{"formula": "SrRe₄Al₈", "sg": "I4/mmm, No. 139", "xc": "the learned potential PET-MAD, at its own relaxed structure and not DFT's", "volume in a learned potential, at its own relaxed structure [Å³ per atom]": 16.79, "formation energy in a learned potential, at its own relaxed structures [eV per atom]": -0.279, "energy above rivals in a learned potential, at its own relaxed structures [meV per atom]": 51}